L11 NiCu (10-10) surface, 5.0 Å thick film; DFT (PBEsol); work function 4.8 eV
B2 Fe1 Ni1, film with its surfaces parallel to the (010) planes, slab thickness of about 7 Å, surface indexed in the ordered cell; DFT (PBEsol); work function 4.8 eV
Sb2Te3, neutral Sb-on-Te antisite (3-fold site) in a sheet, under -2% of biaxial strain in its plane, 45-atom cell; DFT (PBE); height between the outermost atoms 7.766 Å; mean outward shift of the defect site's first shell of neighbours -0.169 Å; largest shift of a host atom 0.174 Å
cesium hexachlorotungstate(IV), film with its surfaces parallel to the (110) planes, ≈7 Å thick, Cl → Br substitution at the outermost Cl sites; DFT (PBEsol); work function 4.3 eV